Computed values

r²SCAN+rVV10 gives a Zn-for-Pd substitution (next to 1 In, 6 Pd and 7 Ti) in InPd3Ti2 in #164 (1 out of 18) an electronic DOS in a window of about ±0.4 eV centered on the Fermi energy of 0.781 states/eV per atom. TASK gives Rh3Ti in #194 an electronic DOS in a window of about ±0.2 eV centered on the Fermi energy of 0.732 states/eV per atom. PBEsol predicts that a Ga-for-Ge substitution in Cl4Cs2F2Ge in #139 (1 out of 4) has a substitution energy of 1.05 eV. PBEsol predicts that a (11-20) film of Rb2YScS4 (about 8 Å thick, with K for the outermost Rb) has a mean nearest-neighbour distance of 2.677 Å, a thickness between the outermost atoms of 6.399 Å and a distance from a substituted site to the nearest host atom in the film of 3.149 Å.